Computed values

- TaAu3Se4 (Ima2, No. 46): DFT (LDA) (remark: doubtful: it includes the strain energy of another functional's geometry) ΔE vs. P-43m order 99.34 meV per atom
- Hg3ZnS4 (Amm2), Imm2 order: DFT (r2SCAN) ΔE vs. P-43m order 12.60 meV per atom
- ordered Hg0.25Zn0.75S (Amm2, No. 38), chemically ordered, Imm2: hybrid DFT (HSE06) ΔE vs. P-43m order 7.559 meV per atom
- ScB3N4 (P-43m), P-42m order: OFR2 (remark: doubtful: a label or description may not fit the structure that was computed) ΔE vs. P-43m order 0.000 meV per atom